Computed values

At the TM level, Ta8Pt in I4/mmm shows a D(E) averaged from about 0.4 eV below to about 0.4 eV above E_F of 0.842 states/eV per atom.

According to r2SCAN+rVV10, CoPt9Sn2 in P4/mmm (remark: not the ground state) has a D(E) averaged from about 0.4 eV below to about 0.4 eV above E_F of 0.567 states/eV per atom, a spin polarization near the Fermi level of -11.15 % and a largest atomic spin magnetic moment of 2.465 μ_B.

At the HSEsol level, a substitutional bismuth impurity at the zirconium site (site 1 of 2) in Zr4SnS8 in R-3m (substitution level 1/8) shows a D(E) averaged from about 0.4 eV below to about 0.4 eV above E_F of 0.283 states/eV per atom.

According to LDA, IrRhGe4 in I4_1/amd has a D(E) averaged from about 0.4 eV below to about 0.4 eV above E_F of 0.422 states/eV per atom.

According to GGA-PBEsol, Hf3Zr2C3N2 in P1 has a D(E) averaged from about 0.4 eV below to about 0.4 eV above E_F of 0.222 states/eV per atom.

At the HSE level, a substitutional lead impurity at the platinum site (site 1 of 2) in D024 TiPt3 in P6_3/mmc (substitution level 1/24) shows a D(E) averaged from about 0.4 eV below to about 0.4 eV above E_F of 0.360 states/eV per atom.

According to GGA-PBEsol, a substitutional lead impurity at the indium site in damiaoite (PtIn2) (substitution level 1/16) has a D(E) averaged from about 0.4 eV below to about 0.4 eV above E_F of 0.426 states/eV per atom.

According to r2SCAN+SOC, a substitutional mercury impurity at the indium site (10-fold site) in BaRh2In9 in P6/mmm (substitution level 1/18) has a D(E) averaged from about 0.4 eV below to about 0.4 eV above E_F of 0.243 states/eV per atom.

According to r²SCAN, a substitutional copper impurity at the magnesium site in MgLa3Bi5 in P6_3/mcm (substitution level 1/4) has a D(E) averaged from about 0.4 eV below to about 0.4 eV above E_F of 0.573 states/eV per atom.

At the HSE level, a neutral germanium vacancy defect (6-fold site) in ZrNi3Ge2Si2 in Pm (calculated in a cell of 32 atoms) shows a D(E) averaged from about 0.4 eV below to about 0.4 eV above E_F of 0.324 states/eV per atom.

According to LDA, a substitutional iron impurity at the ruthenium site (site 3 of 3) in Ru5NiAl6 in P4/mmm (substitution level 1/20) has a D(E) averaged from about 0.4 eV below to about 0.4 eV above E_F of 0.652 states/eV per atom, a spin polarization near the Fermi level of -7.46 % and a largest atomic spin magnetic moment of 1.637 μ_B.

According to r²SCAN, a neutral tungsten-on-tantalum antisite (3-fold site) in Ta2NbWC3 in R3m (calculated in a cell of 28 atoms) has a D(E) averaged from about 0.4 eV below to about 0.4 eV above E_F of 0.360 states/eV per atom.

At the LDA level, Re substituting for Mn in VMn2Al5 in I4/mmm (1 in 8) shows a D(E) averaged from about 0.4 eV below to about 0.4 eV above E_F of 0.607 states/eV per atom, a spin polarization near the Fermi level of -19.29 %, a net spin magnetisation per cell of 14.97 μ_B and a largest atomic spin magnetic moment of 2.081 μ_B.

At the TM level, a substitutional cobalt impurity at the nickel site in NiZnAs in F-43m (substitution level 1/8) (remark: doubtful: the cell isn't fully relaxed) shows a D(E) averaged from about 0.4 eV below to about 0.4 eV above E_F of 0.476 states/eV per atom.

According to r²SCAN, a substitutional scandium impurity at the hafnium site in Hf2MnCo3 in P6_3/mmc (substitution level 1/12) (remark: not the ground state) has a D(E) averaged from about 0.4 eV below to about 0.4 eV above E_F of 0.873 states/eV per atom, a spin polarization near the Fermi level of -28.16 % and a largest atomic spin magnetic moment of 2.934 μ_B.

According to GGA-PBEsol, ordered Hf0.2Zr0.6Ti0.2N in I4mm has a D(E) averaged from about 0.4 eV below to about 0.4 eV above E_F of 0.357 states/eV per atom, a G_VRH of 170.5 GPa, a Hill-averaged Young's modulus of 423.3 GPa, a C11 of 490.8 GPa, a C12 of 218.0 GPa and a C13 of 113.7 GPa.

According to HSE, PdW31 in Fm-3m has a D(E) averaged from about 0.4 eV below to about 0.4 eV above E_F of 0.363 states/eV per atom.

At the SOGGA11 level, a neutral platinum-on-germanium antisite (7-fold site) in Y2PtAl6Ge4 in R-3m (calculated in a cell of 52 atoms) shows a D(E) averaged from about 0.4 eV below to about 0.4 eV above E_F of 0.249 states/eV per atom.

According to SCAN+rVV10, a neutral aluminum vacancy defect (next to 8 Al and 5 Cu) in AgCu2Al5 in Cm (calculated in a cell of 24 atoms) has a D(E) averaged from about 0.4 eV below to about 0.4 eV above E_F of 0.321 states/eV per atom.

At the r2SCAN+SOC level, TaSn2 in P3212 shows a D(E) averaged from about 0.4 eV below to about 0.4 eV above E_F of 0.394 states/eV per atom.

According to MVS, CaRuB in P4/nmm has a D(E) averaged from about 0.4 eV below to about 0.4 eV above E_F of 0.527 states/eV per atom.

At the r²SCAN level, trimolybdenum phosphide in C2 shows a D(E) averaged from about 0.4 eV below to about 0.4 eV above E_F of 0.665 states/eV per atom.

According to r2SCAN+SOC, a neutral strontium-on-bismuth antisite in Sr6PtBi2 in P-62m (calculated in a cell of 27 atoms) has a D(E) averaged from about 0.4 eV below to about 0.4 eV above E_F of 0.639 states/eV per atom.

According to r2SCAN+SOC, a substitutional tin impurity at the vanadium site in L12 VRh3 (substitution level 1/8) has a D(E) averaged from about 0.4 eV below to about 0.4 eV above E_F of 0.687 states/eV per atom.

According to r2SCAN+SOC, SrRhAuGa2 in P4/nmm has a D(E) averaged from about 0.4 eV below to about 0.4 eV above E_F of 0.381 states/eV per atom.

According to r2SCAN-L, Sc5AuAl4 in P4/mmm has a D(E) averaged from about 0.4 eV below to about 0.4 eV above E_F of 0.676 states/eV per atom.

According to r²SCAN, a substitutional chlorine impurity at the sulfur site in WSTe in F-43m (substitution level 1/16) (remark: doubtful: the cells may differ in a second way, such as a distortion that only some of them made, so their differences needn't come from the stated change) has a D(E) averaged from about 0.4 eV below to about 0.4 eV above E_F of 0.620 states/eV per atom.

According to LDA, a neutral zinc-on-nickel antisite in ScNi4Zn in F-43m (calculated in a cell of 24 atoms) has a D(E) averaged from about 0.4 eV below to about 0.4 eV above E_F of 0.709 states/eV per atom.

At the HSE level, a substitutional copper impurity at the cobalt site in Zr5CoSb3 in P6_3/mcm (substitution level 1/4) shows a D(E) averaged from about 0.4 eV below to about 0.4 eV above E_F of 0.489 states/eV per atom.

At the GGA-PBEsol level, Co substituting for Cu (6-fold site) in CaCu4P2 in R-3m (1 in 16) shows a D(E) averaged from about 0.4 eV below to about 0.4 eV above E_F of 0.312 states/eV per atom.

According to HSE, a neutral hafnium-on-titanium antisite (site 1 of 4) in ordered Hf0.5Ti4.5Ge3 in P312 (calculated in a cell of 32 atoms) has a D(E) averaged from about 0.4 eV below to about 0.4 eV above E_F of 0.436 states/eV per atom.

At the GGA-PBEsol level, a substitutional bismuth impurity at the iridium site in A15 Cr3Ir (substitution level 1/8) shows a D(E) averaged from about 0.4 eV below to about 0.4 eV above E_F of 1.274 states/eV per atom.